1. TiAl2 [Cmmm], Ta substituting for Ti, 1 in 12: GGA-PBEsol energy of substitution 0.5 eV
2. TaWMoP3 [P3m1, no. 156], Zr substituting for Ta (Zr(Ta)), substituted fraction x = 1/4: r²SCAN energy of substitution -0.7 eV
3. Ga5Al2PAs6 [Cm], Sn substituting for Al (site 2 of 2), 1 in 6: GGA-PBEsol (remark: doubtful: it includes the strain energy of another functional's geometry) energy of substitution 1.6 eV
4. wurtzite boron nitride, C substituting for N (C(N)), substituted fraction x = 1/24: GGA-PBEsol energy of substitution 4.7 eV
5. WMoN2 [P63/mmc], Cl substituting for N, 1 in 16: r²SCAN energy of substitution 5.0 eV
6. In2Al2AsSb3 [R3m], Pb substituting for In (site 1 of 2), 1 in 8: PET-OMAD-S (machine-learned potential) energy of substitution 0.8 eV
7. ceria (ceric oxide) [Fm-3m, no. 225], Nd substituting for Ce (Nd(Ce)), substituted fraction x = 1/8: GGA-PBE energy of substitution 1.6 eV
8. WMoS2Se2 [P3m1, no. 156], Br substituting for S (Br(S)) (next to 3 Mo), substituted fraction x = 1/8: r²SCAN (remark: doubtful: it includes the strain energy of another functional's geometry) energy of substitution 1.5 eV
9. ZB gallium monoarsenide, Ge substituting for As (Ge(As)), substituted fraction x = 1/16: PET-OMat-S (machine-learned potential) energy of substitution 0.9 eV
10. diarsenic tritelluride [C2/m, no. 12], Mg substituting for As (Mg(As)) (next to 6 Te), substituted fraction x = 1/12: PBE+D3(BJ) energy of substitution -1.2 eV
11. LiPdGa2 [Fm-3m], Pb substituting for Ga, 1 in 16: AM05 (remark: doubtful: it includes the strain energy of another functional's geometry) energy of substitution 1.2 eV
12. GeSi2N4 [P21/m], O substituting for N (site 4 of 4), 1 in 16: LDA energy of substitution 0.6 eV
13. Cu3Au-type PdCu3, Zn substituting for Pd (Zn(Pd)), substituted fraction x = 1/8: PET-MAD-S 1.6 (machine-learned potential) energy of substitution 0.1 eV
14. SnGeSiN4 [Cc, no. 9], In substituting for Sn (In(Sn)), substituted fraction x = 1/4: GGA-PBE (remark: doubtful: it includes the strain energy of another functional's geometry) energy of substitution 1.3 eV
15. WZ indium monophosphide, Cd substituting for In (Cd(In)), substituted fraction x = 1/18: r²SCAN (remark: doubtful) energy of substitution 1.1 eV
16. CrSi2 [I4/mmm], Re substituting for Cr, 1 in 9: SevenNet-l3i5 (machine-learned potential) energy of substitution 0.8 eV
17. rhombohedral elemental antimony, substitutional Si (Si(Sb)), biaxial ε∥ = +1.5% on (0001), doping level 1/32: GGA-PBE (remark: doubtful: it includes the strain energy of another functional's geometry) energy of substitution 0.7 eV
18. Ti2HfCN2 [Imm2, no. 44], Fe substituting for Ti (Fe(Ti)) (site 2 of 2), substituted fraction x = 1/10: PET-OMat-S (machine-learned potential) energy of substitution 3.6 eV
19. WC-type niobium(III) nitride, Bi substituting for Nb (Bi(Nb)), substituted fraction x = 1/18: GGA-PBE energy of substitution 6.4 eV
20. LaIrGe3 [I4mm, no. 107], As substituting for Ge (As(Ge)) (5-fold site), substituted fraction x = 1/15: GGA-PBE energy of substitution -0.2 eV
21. NbMo2CrN4 [P-6m2, no. 187], Mn substituting for Cr (Mn(Cr)), substituted fraction x = 1/4: PET-OMat-S (machine-learned potential) energy of substitution 0.7 eV
22. ordered W0.5Mo0.5O3 [P4mm, no. 99], Ta substituting for Mo (Ta(Mo)), substituted fraction x = 1/4: WC (remark: doubtful: it includes the strain energy of another functional's geometry) energy of substitution -1.7 eV
23. TiPN3 [Amm2, no. 38], C substituting for N (C(N)) (next to 1 P), substituted fraction x = 1/18: SevenNet-0 (machine-learned potential) energy of substitution 2.7 eV
24. Li4Rh2HgSi [R3m], Ga substituting for Si, 1 in 4: GGA-PBE (remark: doubtful: it includes the strain energy of another functional's geometry) energy of substitution 0.3 eV